Within DFT (LDA), BeCuAgSnTe4 [I-4] (remark: doubtful: it includes the strain energy of another functional's geometry) is found to have an alloy formation enthalpy from the I$\bar{4}$ parent compounds BeCu$_{2}$SnTe$_{4}$ and BeAg$_{2}$SnTe$_{4}$ of -6.734 meV per atom.